Calculations on an isolated pair of neutral Mn and Rh atoms (lowest electronic state found, positive if the Rh end is positive) with scalar-relativistic r2SCAN yield a μ(R = 0.25 Å) of -0.46 D, a μ(R = 0.3 Å) of -0.04 D, a μ(R = 0.35 Å) of 0.17 D, a μ(R = 0.4 Å) of 0.95 D, a μ(R = 0.45 Å) of 1.02 D and a μ(R = 0.5 Å) of 1.69 D.

With ωB97X-D3(BJ), we obtain for gaseous Ta(N(CH3)2)F4 a dipole moment μ of 4.15 D.

With PBE0-D3(BJ), we obtain for gaseous Hf(NMe2)4(OMe2) an electric dipole moment of 3.22 D, a HOMO eigenvalue of -5.23 eV, a calculated ε_LUMO − ε_HOMO of 4.88 eV, a zero-point vibrational energy (ZPVE) of 1068.2 kJ mol⁻¹, a S° at T = 298 K of 712 J/(mol K) and a wavenumber of the strongest IR-active mode in the harmonic approximation of 2945 cm^-1.

With scalar-relativistic r2SCAN, we obtain for an isolated neutral F–Cs atom pair (lowest electronic state found, positive if the Cs end is positive) a μ(R = 0.5 Å) of 0.13 D, a μ(R = 0.6 Å) of 3.89 D, a μ(R = 0.7 Å) of 4.76 D, a μ(R = 0.8 Å) of 3.40 D, a μ(R = 0.9 Å) of 1.24 D and a μ(R = 1 Å) of -0.05 D.